First-principles data

r2SCAN+U+rVV10 gives sanguite (KCuCl$_{3}$) [P2$_{1}$/c, monoclinic] an electrons per atom (filled shells, K 3p) of 6.0, a band centre from the valence band top (filled shells, K 3p) of -11.83 eV, an electrons per atom (filled shells, Cu 3d) of 9.3, a band centre from the valence band top (filled shells, Cu 3d) of -3.36 eV, an electrons per atom (filled shells, Cl 3p) of 5.6 and a band centre from the valence band top (filled shells, Cl 3p) of -1.88 eV.